With OFR2, we obtain for BiO12Ra2Sb3 (#5) (remark: doubtful: it includes the strain energy of another functional's geometry) an alloy formation enthalpy from the P-31m parent compounds RaBi2O6 and RaSb2O6 of 2.330 meV/atom. With PBEsol, we obtain for BiO6RaSb (#5) an alloy formation enthalpy from the P-31m parent compounds RaBi2O6 and RaSb2O6 of 2.869 meV/atom.